Computed values

CrMn<sub>4</sub>V<sub>3</sub> in P4/mmm, no. 123 by r2SCAN meta-GGA -> net magnetic moment 0.15 μB/atom
Ga<sub>5</sub>Rh<sub>9</sub>Sr<sub>4</sub> in R-3m, no. 166 by r2SCAN meta-GGA -> states at the Fermi level 0.50 per eV per atom
Ba<sub>2</sub>HfS<sub>2</sub>Se<sub>2</sub> in I4/mmm, no. 139 by r2SCAN+rVV10 -> electron density of states mass 0.92 m_e, effective density of conduction states at 300 K 2.2e+19 per cm³, distance to the next conduction band 0.82 eV, hole mass 0.90 m_e, hole density of states mass 2.1 m_e, effective density of valence states at 300 K 7.8e+19 per cm³
C<sub>11</sub>H<sub>11</sub>F<sub>3</sub>N<sub>2</sub>O<sub>4</sub>S in P-1, no. 2 by r2SCAN+rVV10 -> nearest neighbours (H–N) 1.02 Å, nearest neighbours (C–H) 1.08 Å, nearest neighbours (C–N) 1.33 Å, nearest neighbours (C–F) 1.34 Å, nearest neighbours (C–O) 1.35 Å, nearest neighbours (C–C) 1.38 Å
GeLa<sub>2</sub>Rh<sub>2</sub> in C2/c, no. 15 by r2SCAN meta-GGA -> plasma frequency 2.49 eV, rms Fermi velocity 2.76 ×10⁵ m/s, resistivity times mean free path 23.7 ×10⁻¹⁶ Ω m², lowest plasma frequency 2.28 eV, highest plasma frequency 2.83 eV, resistivity times mean free path along best axis 18.5 ×10⁻¹⁶ Ω m²
BiHf<sub>2</sub>Ir<sub>2</sub>Sb in Pm, no. 6 by r2SCAN meta-GGA -> distance to the next valence band 0.00 eV
BiSbSc<sub>2</sub>Y<sub>2</sub> in I4mm, no. 107 by r2SCAN+rVV10 -> mean Bader basin volume (Y) 19.1 Å³, mean Bader basin volume (Sc) 17.5 Å³, mean Bader basin volume (Bi) 42.8 Å³, mean Bader basin volume (Sb) 41.5 Å³
EuO<sub>7</sub>Si<sub>2</sub>V in C2, no. 5 by r2SCAN+U -> resistivity times mean free path along worst axis 494 ×10⁻¹⁶ Ω m², spin polarisation of current 100 %
Rb3SmP2S8 in P21 by r2SCAN+rVV10 shifted to the HSE06 gap -> refractive index at long wavelengths 2.09, electronic permittivity 4.36, refractive index at 589 nm 2.16, birefringence at long wavelengths 0.061, birefringence at 589 nm 0.075, Abbe number 20
CuO<sub>7</sub>P<sub>2</sub>Pd in C2/c, no. 15 by r2SCAN meta-GGA -> elastic constant (C44) 75.0 GPa, elastic constant (C55) 46.7 GPa, elastic constant (C66) 44.4 GPa, elastic constant (C15) -9.9 GPa, elastic constant (C25) 19.1 GPa, elastic constant (C35) 19.6 GPa
Bi<sub>2</sub>OSe<sub>2</sub> in P4/nmm, no. 129 by r2SCAN+rVV10 -> mean Bader charge (Bi) 1.44 e, mean Bader charge (O) -1.23 e, mean Bader charge (Se) -0.83 e
AsGe<sub>2</sub>Se<sub>3</sub>Y<sub>6</sub> in C2/m, no. 12 by r2SCAN+rVV10 -> band centre from the Fermi level (filled shells, As 4s) -11.21 eV, electrons per atom (filled shells, As 4p) 4.0, band centre from the Fermi level (filled shells, As 4p) -3.06 eV, electrons per atom (filled shells, Se 4p) 4.7, band centre from the Fermi level (filled shells, Se 4p) -4.54 eV
BiOSbSr<sub>4</sub> in Cmcm, no. 63 by r2SCAN shifted to the HSE06 gap with spin–orbit coupling -> refractive index at long wavelengths 2.79, electronic permittivity 7.79, refractive index at 589 nm 3.26, birefringence at long wavelengths 0.104, birefringence at 589 nm 0.191, onset of direct absorption at 1 per μm 1.41 eV
RuTi<sub>2</sub> in Cmcm, no. 63 by r2SCAN meta-GGA -> bulk modulus 176 GPa
KNiPuS<sub>3</sub> in Cmcm, no. 63 by r2SCAN meta-GGA -> density 5.14 g/cm³
Ga<sub>4</sub>Ir<sub>2</sub>LaRu in R-3m, no. 166 by r2SCAN meta-GGA -> volume 17.3 Å³/atom